DFT results

interstitial C at the Σ5 (310)[001] symmetric tilt grain boundary in fcc Cu, 1 C atom per 0.20 nm² of GB, loaded normal to the GB at 0 K, lateral dimensions fixed, 40-site bicrystal, minimum width 3.6 Å, GB spacing 12 Å, strain relative to the clean bicrystal length, tension positive
functional: DFT (PBEsol)
normal stress at 0% strain: -2.6 GPa
normal stress at 3% strain: 3.0 GPa
normal stress at 6% strain: 7.9 GPa
normal stress at 9% strain: 11.5 GPa
normal stress at 12% strain: 14.2 GPa
normal stress at 15% strain: 16.5 GPa